We ran r2SCAN on strontium hafnate in No. 161 (on the lattice of SrTiO3) (remark: without LO-TO splitting) and found that its highest Γ-point phonon frequency is 975 cm⁻¹.

When ordered Ga0.5Al0.5N in No. 115 (-0.8% biaxial strain in the (001) plane) is calculated with PBEsol on HSE06 bands with spin–orbit coupling, the direction-averaged μe at 300 K is 1136 cm²/(V s), the electron mobility (strain-plane average, 300 K) is 1136 cm²/(V s) and the electron mobility perpendicular to the strained plane at 300 K is 1136 cm²/(V s). In the lab, Ga0.5Al0.5N (alloy, P63mc) shows an electron mobility of 74 cm²/(V s) (film, 4.4e+18 carriers per cm³, n-type, Si-In co-doped).